r2SCAN meta-GGA run on L21 Co2GeSc finished: bulk modulus = 146 GPa